According to HSE06, a hydrogen–hydrogen defect pair (Hᵢ–Hᵢ) in α-quartz SiO₂ (charge -1, spin 1/2, about C2 symmetry, nucleus: Si with 2 H at 1.63 Å and 4 O at 1.68 to 1.73 Å, 1.63 Å from the atom with the most spin) (remark: this charge is never the stable one) has an atomic spin population (Voronoi partitioning) of 0.047 electrons, a s contribution to the site's PAW-sphere spin magnetisation of -0.006 electrons, a net p-electron spin within the atom's projector augmented-wave sphere of 0.023 electrons and an integrated d spin density inside the atomic PAW sphere of 0.036 electrons.
At the r²SCAN level, a Ga atom (neighbours O at 1.81, 1.85 and 1.86 Å; H at 1.64 Å; nearest metal In at 3.07 Å; 1.63 Å from the defect) at an O vacancy holding one H (charge -1; as H on metal; the missing O was bonded to 3 In and 1 Ga; nearest metals Ga at 1.6 Å, In at 2.3 Å, In at 2.6 Å, In at 3.0 Å and In at 3.6 Å) in amorphous InGaO_x (In/Ga = 3/1) (remark: such values missed their lab check; a learned potential made the glass; it may ionize in a larger cell; metals trap two of the electrons, and in HSE06 such forms are almost never as stable as charge +1) shows a quadrupole interaction constant C_Q of the ⁷¹Ga nucleus of -10.7 MHz and a η (EFG) of 0.62.
According to rev-vdW-DF2, SiH3SiH2 adsorbed on Si-terminated ZrSi2(021) (axes c < a < b) has a Bader charge on the adsorbate (net) of -0.30 e, an adsorption-induced work function change at a coverage of one adsorbate per 0.92 nm² of -0.34 eV and a wavenumber of the stiffest harmonic adsorbate mode of 2150 cm⁻¹.
According to RPBE, diffusion of the Co self-interstitial in bulk fluorite CoSi2 (remark: not checked against measurements) has a diffusion barrier of 2.33 eV.
According to LAK on r²SCAN geometries, an In atom (bonded to 4 O at 1.98 to 2.09 Å) in amorphous In-Ga-Zn-O (In:Ga:Zn = 10:1:1) (pristine, quenched model 3) (remark: such values missed their lab check, which had only other elements; a learned potential made the glass) has a C_Q(¹¹⁵In) of -274 MHz.
According to HSE06 on r²SCAN geometries, an O atom (bonded to 4 Zn; 3.70 Å from the defect) at an O vacancy (charge +2; the missing O was bonded to 1 In and 3 Zn; nearest metals Zn at 1.7 Å, In at 2.0 Å, Zn at 2.6 Å, Zn at 3.1 Å and Zn at 3.2 Å) in amorphous InZnO_x (In/Zn = 1/3) (remark: such values missed their lab check; a learned potential made the glass) has a ¹⁷O quadrupole coupling constant (C_Q) of 2.99 MHz.
According to HSE06, interstitial C in monoclinic HfO2 (P21/c) (in its lowest form at each charge) (remark: not checked against measurements) has a lowest principal value of the elastic dipole tensor for q = +4, E_F = E_VBM (positive = expansive) of -5.7 eV, an intermediate principal component of the defect elastic dipole in charge state +4, Fermi energy at the valence-band maximum, positive for a defect that expands the host of 8.0 eV and a highest principal component of the elastic dipole tensor, P_max (charge state +4, Fermi level at the valence band maximum, positive for expansion of the host) of 23.6 eV.
At the RPBE on rescaled r²SCAN geometries level, a free-standing 2.04 nm diameter [110] nanowire of Ag (Fm-3m) (55 atoms per repeat) (remark: not checked against measurements) shows an excess energy with respect to bulk at 0 K of 0.135 eV per atom and an excess energy per unit nominal surface area at 0 K of 0.61 J/m².
At the ωB97M-V/SMD//B3LYP-D4 with no outer waters level, the aqueous [Au(NH₃)(OH)] complex (linear coordination, spin singlet) shows a q_IAO(Au) of 0.45 e, an intrinsic atomic orbital charge on the ammonia ligand of 0.25 e, a sum of IAO atomic charges over the OH ligand of -0.70 e and a maximum hydrogen IAO charge of 0.378 e.
At the HSE06 level, oxygen vacancy in amorphous In–Ga–O (In:Ga = 2:1) (O site with 2 In + 2 Ga neighbours, averaged over 4 sites, E_F = CBM, ½O₂ reference) (remark: a learned potential made the glass; not checked against measurements) shows an E_form, charge state +2 of 2.56 eV.
At the rev-vdW-DF2 level, CH₃C(C)(CH₃)NH₂ on Rh(111) (remark: this method missed its lab check) shows a formation energy (gas-phase references: CH₄, NH₃, H₂) of 2.14 eV.
At the harmonic transition-state theory on RPBE//rev-vdW-DF2 level, breakdown of CCHCCHC already adsorbed on ruthenium (0001) into CCHC* and CHC* shows a log₁₀ of the forward rate constant k_f (s⁻¹) at 200 °C of 1.3, a log₁₀ of the forward rate constant k_f (s⁻¹) at 300 °C of 3.5, a log₁₀ of the forward rate constant k_f (s⁻¹) at 400 °C of 5.0 and a base-10 logarithm of the per-site reverse rate constant in s⁻¹ at 300 °C and unit coverages of 3.7.